First-principles data

Within DFT-r2SCAN, the scandium–vacancy complex (Sc_Hf–V_O) in HfZrO4 (HZO) [Pc] (polar orthorhombic, layer-by-layer Hf/Zr ordering on (001), defect charge -1, O site (nearest neighbors: 2 Hf at 2.13–2.25 Å, 2 Zr at 2.13–2.26 Å)) (remark: such values missed their lab check, which had only other elements; the frozen core may make Hf's shifts 10 to 20% too large) is found to have a Hf 4f binding energy shift relative to defect-free bulk in the initial-state approximation (single atom 2.7 Å from the defect centre) of -0.53 eV.